Calculated properties

In2B3N5 (Fmm2) / rev-vdW-DF2 / mass density: 4.781 g cm⁻³ / mean NN distance: 1.574 Å / a-axis lattice constant: 6.301 Å / unit-cell parameter b: 14.25 Å / c lattice constant: 5.138 Å / average In-site bond length (3 nearest neighbors): 2.031 Å
TiZr2N3 (P-3m1) / DFT-PBE / mass density: 6.671 g cm⁻³ / mean NN distance: 2.228 Å / a-axis lattice constant: 3.179 Å / c lattice constant: 7.748 Å / average Ti-site bond length (6 nearest neighbors): 2.182 Å
Li<sub>2</sub>CdSnSi<sub>2</sub> (R3m, #160) / DFT-PBEsol / mass density: 4.218 g cm⁻³ / mean NN distance: 2.605 Å / a-axis lattice constant: 4.375 Å / c lattice constant: 21.46 Å / average Si-site bond length (8 nearest neighbors): 2.682 Å
TaNbAl6 (C2/m) / DFT-PBEsol / mass density: 5.790 g cm⁻³ / mean NN distance: 2.704 Å / a-axis lattice constant: 9.353 Å / unit-cell parameter b: 3.827 Å / c lattice constant: 7.653 Å / conventional unit cell angle β: 114.2 °
WSSe (P-3m1, #164), P-3m1 chemical order, 14% hetero-pairs / PBE+D3(BJ) / mass density: 8.773 g cm⁻³ / mean NN distance: 2.452 Å / a-axis lattice constant: 3.216 Å / c lattice constant: 24.93 Å
HfPtS<sub>4</sub> (P2/m, #10) / PBE+D3(BJ) / mass density: 7.034 g cm⁻³ / mean NN distance: 2.441 Å / a-axis lattice constant: 5.635 Å / unit-cell parameter b: 3.590 Å / c lattice constant: 5.862 Å / conventional unit cell angle β: 92.30 °
Hg4S2SeTe (P3m1), P3m1 order with 30% unlike pairs / DFT-PBE / mass density: 7.339 g cm⁻³ / mean NN distance: 2.653 Å / a-axis lattice constant: 4.401 Å / c lattice constant: 28.95 Å
InGaSe<sub>3</sub> (R3c, #161) / DFT-PBE / mass density: 5.702 g cm⁻³ / mean NN distance: 2.580 Å / a-axis lattice constant: 6.808 Å / c lattice constant: 18.34 Å / average Se-site bond length (4 nearest neighbors): 2.735 Å
Pb<sub>4</sub>As (I4/mmm, #139) / DFT-PBE / mass density: 10.06 g cm⁻³ / a-axis lattice constant: 3.709 Å / c lattice constant: 21.70 Å / mean radius of the first coordination shell around the lead site: 3.490 Å
TaZr<sub>3</sub>Si<sub>3</sub>Ge (Pm, #6) / DFT-PBEsol / mass density: 7.501 g cm⁻³ / mean NN distance: 2.575 Å / a-axis lattice constant: 5.222 Å / unit-cell parameter b: 3.779 Å / c lattice constant: 6.861 Å / conventional unit cell angle β: 90.77 °
fluorite-type nickel disilicide, uniaxial strain ∥ [001]: +2.4% / DFT-PBE / mass density: 4.710 g cm⁻³ / mean NN distance: 2.361 Å / shortest center-to-vertex distance in the Ni coordination polyhedron: 2.361 Å / longest Ni–X distance (X = first-shell neighbor): 2.361 Å / strain averaged over the two transverse directions: -0.964 %; vs observed: unstrained NiSi2 (cubic, Fm-3m): density 4.803 g/cm³
Ba2Mn2As2O (P63/mmc) / DFT-PBEsol (remark: not the ground state) / mass density: 5.665 g cm⁻³ / mean NN distance: 2.455 Å / a-axis lattice constant: 4.427 Å / c lattice constant: 19.01 Å / average As-site bond length (3 nearest neighbors): 2.622 Å
CsZnAs<sub>3</sub>O<sub>6</sub> (R3, #146) / DFT-r2SCAN / mass density: 4.229 g cm⁻³ / mean NN distance: 1.897 Å / a-axis lattice constant: 9.393 Å / c lattice constant: 8.002 Å
Ti<sub>3</sub>SiO<sub>8</sub> (C2/m, #12) / DFT-PBEsol / mass density: 4.273 g cm⁻³ / mean NN distance: 1.851 Å / a-axis lattice constant: 8.937 Å / unit-cell parameter b: 5.782 Å / c lattice constant: 4.507 Å / conventional unit cell angle β: 90.15 °
NiGeSe<sub>2</sub> (P4mm, #99) / rVV10 / mass density: 5.440 g cm⁻³ / mean NN distance: 2.479 Å / a-axis lattice constant: 4.630 Å / c lattice constant: 4.119 Å / average Ni-site bond length (4 nearest neighbors): 2.390 Å
lanthanum scandate (LaScO<sub>3</sub>) (R-3c, #167) / DFT-PBEsol / mass density: 5.889 g cm⁻³ / mean NN distance: 2.134 Å / a-axis lattice constant: 5.740 Å / c lattice constant: 13.75 Å / average Sc-site bond length (6 nearest neighbors): 2.083 Å; vs observed: LaScO3 (perovskite, Pnma): density 5.786 g/cm³ (from unit-cell volume)